Relaxed structures from a DFT study of a free-standing (10-10) film of 6 cation layers cut from wurtzite (P63mc) GaN; 2×1 cell, bare, doped with 1 Al for Ga per 33 Å² cell

They can include metastable forms, forms that only their symmetry keeps from distorting, and reference structures, such as a clean host or a free molecule. Many lattices were held, and may come from another functional. Learned potentials proposed many of the starting structures, and made any amorphous part.

A film (1 Al, 23 Ga and 24 N atoms), relaxed in r2SCAN+rVV10:
48
Lattice="6.3693 0 0 0 5.1883 0 0 0 28.6" pbc="T T F"
N 3.177 1.907 7.009
N 6.362 1.907 7.009
Ga 3.177 0.111 7.261
Ga 6.362 0.111 7.262
Ga 1.585 2.524 7.814
Ga 4.769 2.524 7.814
N 1.585 4.475 7.896
N 4.769 4.475 7.897
N 1.585 1.916 9.746
N 4.769 1.916 9.747
Ga 1.585 5.163 9.792
Ga 4.77 5.163 9.793
Ga 3.177 2.541 10.649
Ga 6.362 2.541 10.649
N 3.177 4.501 10.668
N 6.362 4.501 10.668
N 3.177 1.917 12.504
N 6.362 1.917 12.504
Ga 3.177 5.154 12.513
Ga 6.363 5.154 12.513
Ga 1.585 2.557 13.417
Ga 4.77 2.557 13.415
N 1.585 4.511 13.424
N 4.77 4.511 13.42
N 1.584 1.917 15.259
N 4.769 1.918 15.257
Ga 1.585 5.151 15.267
Ga 4.769 5.152 15.262
Ga 3.178 2.562 16.166
Ga 6.361 2.562 16.166
N 3.18 4.513 16.178
N 6.358 4.513 16.178
N 3.178 1.912 18.01
N 6.357 1.912 18.01
Ga 3.179 5.137 18.034
Ga 6.356 5.137 18.034
Ga 1.583 2.57 18.883
Ga 4.768 2.575 18.89
N 1.583 4.511 18.921
N 4.768 4.526 18.966
N 4.766 1.827 20.773
N 1.581 1.879 20.78
Al 4.766 5.116 20.827
Ga 1.581 5.111 20.858
Ga 3.185 2.698 21.394
Ga 6.347 2.698 21.394
N 3.214 4.5 21.59
N 6.317 4.5 21.591

A film (1 Al, 23 Ga and 24 N atoms), relaxed in r2SCAN+rVV10:
48
Lattice="6.3693 0 0 0 5.1883 0 0 0 28.6" pbc="T T F"
N 3.178 1.969 6.982
N 6.363 1.969 6.983
Ga 3.179 0.172 7.235
Ga 6.364 0.172 7.237
Ga 1.586 2.586 7.787
Ga 4.77 2.586 7.787
N 1.587 4.536 7.871
N 4.771 4.536 7.871
N 1.586 1.972 9.719
N 4.77 1.972 9.719
Ga 1.587 0.03 9.767
Ga 4.77 0.03 9.767
Ga 3.178 2.595 10.623
Ga 6.363 2.595 10.621
N 3.178 4.556 10.645
N 6.363 4.555 10.641
Ga 3.178 0.014 12.492
Ga 6.362 0.015 12.486
N 3.177 1.966 12.477
N 6.362 1.966 12.474
Ga 1.584 2.604 13.388
Ga 4.771 2.604 13.388
N 1.582 4.558 13.398
N 4.773 4.558 13.398
Ga 1.577 0.006 15.241
Ga 4.775 0.007 15.241
N 1.58 1.963 15.227
N 4.771 1.963 15.227
Ga 3.176 2.605 16.13
Ga 6.36 2.606 16.141
N 3.175 4.555 16.137
N 6.36 4.565 16.187
N 6.358 1.894 17.97
N 3.174 1.956 17.976
Ga 3.174 5.177 17.993
Al 6.358 5.179 17.982
Ga 1.57 2.616 18.834
Ga 4.777 2.616 18.834
N 1.541 4.566 18.852
N 4.807 4.566 18.852
N 1.578 1.933 20.73
N 4.769 1.933 20.73
Ga 1.574 5.169 20.795
Ga 4.772 5.169 20.795
Ga 3.173 2.754 21.355
Ga 6.358 2.757 21.371
N 3.173 4.554 21.584
N 6.358 4.555 21.618

A film (1 Al, 23 Ga and 24 N atoms), relaxed in r2SCAN+rVV10:
48
Lattice="6.3693 0 0 0 5.1883 0 0 0 28.6" pbc="T T F"
N 0.032 1.968 6.98
N 3.217 1.968 6.98
Ga 0.033 0.171 7.231
Ga 3.217 0.171 7.231
Ga 1.624 2.585 7.784
Ga 4.809 2.585 7.785
N 1.625 4.535 7.866
N 4.809 4.535 7.867
N 1.623 1.973 9.715
N 4.808 1.973 9.717
Ga 1.624 0.03 9.762
Ga 4.808 0.03 9.763
Ga 0.031 2.596 10.62
Ga 3.215 2.596 10.62
N 0.031 4.556 10.637
N 3.215 4.556 10.637
Ga 0.029 0.017 12.482
Ga 3.212 0.017 12.482
N 0.03 1.968 12.475
N 3.211 1.968 12.475
Ga 1.62 2.606 13.391
Ga 4.805 2.606 13.385
N 1.62 4.561 13.391
N 4.805 4.56 13.388
Ga 1.617 0.012 15.233
Ga 4.801 0.011 15.228
N 1.617 1.967 15.237
N 4.801 1.965 15.226
Ga 0.02 2.609 16.142
Ga 3.213 2.609 16.142
N 0.024 4.562 16.141
N 3.209 4.562 16.141
N 3.243 1.971 17.998
N 6.354 1.971 17.998
Ga 0.012 5.187 17.996
Ga 3.216 5.187 17.996
Ga 1.614 2.619 18.837
Al 4.799 2.612 18.841
N 4.799 4.501 18.883
N 1.614 4.568 18.889
N 1.613 1.944 20.741
N 4.797 1.956 20.666
Ga 1.612 5.182 20.822
Ga 4.797 5.184 20.797
Ga 0.014 2.772 21.35
Ga 3.211 2.772 21.35
N 0.014 4.568 21.62
N 3.211 4.568 21.62

A film (1 Al, 23 Ga and 24 N atoms), relaxed in r2SCAN+rVV10:
48
Lattice="6.3693 0 0 0 5.1883 0 0 0 28.6" pbc="T T F"
N 0.015 1.942 6.986
N 3.198 1.942 6.986
Ga 0.016 0.147 7.244
Ga 3.199 0.146 7.243
Ga 1.607 2.559 7.793
Ga 4.791 2.559 7.789
N 1.607 4.509 7.88
N 4.792 4.509 7.873
N 1.606 1.944 9.724
N 4.791 1.943 9.72
Ga 1.607 0.002 9.777
Ga 4.792 0.003 9.769
Ga 0.012 2.564 10.625
Ga 3.2 2.564 10.625
N 0.011 4.525 10.648
N 3.203 4.525 10.648
N 0.011 1.934 12.477
N 3.202 1.934 12.478
Ga 0.007 5.168 12.495
Ga 3.206 5.168 12.495
Ga 1.606 2.569 13.385
Ga 4.791 2.57 13.398
N 1.607 4.524 13.388
N 4.791 4.534 13.44
N 1.607 1.933 15.227
N 4.792 1.87 15.224
Ga 1.607 5.161 15.229
Al 4.792 5.16 15.224
Ga 0.005 2.577 16.119
Ga 3.21 2.577 16.119
N 3.239 4.538 16.105
N 6.344 4.538 16.105
N 0.014 1.934 17.965
N 3.201 1.934 17.965
Ga 0.009 5.159 17.97
Ga 3.205 5.159 17.97
Ga 1.608 2.599 18.834
Ga 4.792 2.598 18.841
N 1.607 4.541 18.868
N 4.792 4.539 18.884
N 1.608 1.917 20.73
N 4.793 1.917 20.736
Ga 1.608 5.155 20.805
Ga 4.793 5.155 20.814
Ga 0.017 2.742 21.365
Ga 3.199 2.742 21.365
N 0.018 4.539 21.614
N 3.198 4.539 21.614
